DFT results

According to r²SCAN, phosphorus replacing selenium (P_Se) in CsCrSe2 (space group R-3m) (1 out of 14) has a total magnetization of the cell of 20 μ_B and a maximum site-projected spin moment of 3.157 μ_B.

At the SOGGA level, La2Pd3CuAl4 (space group P-4m2) shows a density of states within about 0.4 eV of the Fermi energy of 0.733 states/eV per atom.